Calculated properties

Within r²SCAN, Nb2Mo2O9N (P1) (close pair) is found to have a minimum distance between the two nitrogen atoms of 2.907 Å. A sheet of SnTeS4 (Pmn21) (4 layers) was studied in HISS (remark: doubtful), where its electron effective mass m* equals 0.41 m₀. Within TASK, a freestanding sheet of Bi2I2STe (Pm, No. 6) (2 layers) (remark: doubtful) is found to have an ionization potential of 6.5 eV. Within r2SCAN+D3(BJ), ordered NbWS3.5Te0.5 (P3m1, No. 156) is found to have an a-axis lattice constant of 3.277 Å and a c of 25.10 Å. Within HSE, the (110) InNiSc2 surface (P4/mmm, No. 123) (6.7 Å film) is found to have a computed bandgap energy of 0.0 eV. Within GGA-PBEsol, the (110) AlCo2NiPt2 surface (P4mm, No. 99) (3.8 Å film) (remark: doubtful) is found to have a spin polarization around the Fermi energy of -64.05 %. As3Ir4S4Sb (R3, No. 146) was studied in TASK, where its directional harmonic mean hole mass ⟨1/mh*⟩⁻¹ equals 0.531 m₀. Within HSE12s, Ru substituting for Al (site 1 of 3) in WAl5 (P6322) (1 in 40) is found to have a N(E) within ~0.4 eV of EF of 0.249 states/eV per atom. Within HISS, Ni13V2 (P-1, No. 2) is found to have a N(E) within ~0.4 eV of EF of 0.646 states/eV per atom. BaCuZn2 (R-3m, No. 166) was studied in WC, where its N(E) within ~0.2 eV of EF equals 0.620 states/eV per atom and its average band velocity magnitude at EF equals 5.271 10⁵ m/s. Within LAK, LaAg2Sn2 (P4/nmm) is found to have a N(E) within ~0.4 eV of EF of 0.372 states/eV per atom. Within rev-vdW-DF2, the (110) ordered Mg0.75Zn0.25Au surface (P4/mmm, No. 123) (11.5 Å film) (remark: doubtful) is found to have a N(E) within ~0.2 eV of EF of 0.349 states/eV per atom.